First-principles data

## Ti4BN3 in #166
LDA results
remark: doubtful: it includes the strain energy of another functional's geometry
formation energy: -1.76 eV/atom

## LiScNiPb in F-43m
r²SCAN results
formation energy: -0.46 eV/atom

## SrBi2O4 in #12
r2SCAN+D3(BJ) results
formation energy: -1.89 eV/atom

## Ga3AlSb3As in #8
r2SCAN-L results
formation energy: -0.28 eV/atom

## MoSi2-type Au2Al
PET-OMAD-S (machine-learned potential) results
formation energy: -0.35 eV/atom
experimental value: Au2Al (γ): formation enthalpy = -104.7 kJ/mol

## Cd3HgSSe3 in #38
LDA+SOC results
remark: doubtful: it includes the strain energy of another functional's geometry
formation energy: -0.45 eV/atom

## CrWCu8 in #10
HSE results
formation energy: 0.32 eV/atom

## HgBiP in #160
GGA-PBEsol results
formation energy: 0.15 eV/atom